Computed values

At the HSE06 level, chromium replacing indium (Cr_In) in c-In2O3 (charge +2, spin 1/2, on the In site with 6 O at a mean 2.19 Å, about C2 symmetry, nucleus: In with 6 O at 2.12 to 2.32 Å, 3.35 Å from the atom with the most spin, mean of 2 alike) shows a ¹¹⁵In nuclear quadrupole coupling constant of -95.2 MHz, an electric field gradient asymmetry parameter of 0.68, an integrated spin magnetization in the atom's Voronoi volume of 0.004 electrons, an integrated s spin density inside the atomic PAW sphere of 0.002 electrons, a net p-electron spin within the atom's projector augmented-wave sphere of 0.002 electrons and an integrated d spin density inside the atomic PAW sphere of 0.001 electrons.